{"formula": "Hf2PdNi3Al2", "sg": "P3m1", "case": "neutral nickel-on-aluminum antisite defect (Ni_{Al}) (next to 6 Ni), supercell of 32 atoms", "xc": "r2SCAN", "average outward displacement of the defect's nearest neighbors [Å]": -0.001, "largest displacement of a host atom [Å]": 0.100}
{"formula": "HgZn4S2Te3", "sg": "R3m", "case": "neutral tellurium-on-mercury antisite defect (Te_{Hg}), supercell of 40 atoms", "xc": "r2SCAN", "average outward displacement of the defect's nearest neighbors [Å]": 0.113, "largest displacement of a host atom [Å]": 0.696}